DFT results

Within B2GP-PLYP-D3(BJ)//ωB97X-D3(BJ), gaseous Co(C2Me2)(CO)(NO) (name: (2-butyne)(carbonyl)(nitrosyl)cobalt) (remark: not checked against measurements; not a one-electron transition, so may not be a spectrum's first strong band) is found to have an anion vertical detachment energy of 1.14 eV.